Simulation summary

compound, case, functional, remark, net Rh growth per cycle (300 °C) [atoms/nm²], net Rh growth per cycle (400 °C) [atoms/nm²]
"thermal ALD of Rh on Rh(111) from RhF6, then N2H4", "doses: 10 Pa for 2 s then 100 Pa for 10 s, with 5 s purges", a mean-field microkinetic model on optB88-vdW//rev-vdW-DF2 (worse than guessing on published processes), "this model missed its lab check; saturation is unsure, as dense layers rebuild the surface; self-limited growth", 0.55, 0.77